Computed values

full-Heusler MnCo2Al | vdW-DF-C09 | net magnetic moment μ 1.01 μ_B/atom [experimental value: saturation moment per atom = 1 μB]
cubic HfMnCuRh (space group F-43m), on the lattice of HfMnIrRh | mBEEF | net magnetic moment μ 1.15 μ_B/atom
cubic MnCo2In (space group Fm-3m) | r²SCAN (remark: doubtful: the cells may be in different spin or electronic states, so their differences needn't come from the stated change) | net magnetic moment μ 1.44 μ_B/atom
monoclinic Cu2NiSiS3Te (space group Cm) | PBEsol+SOC | net magnetic moment μ 0.18 μ_B/atom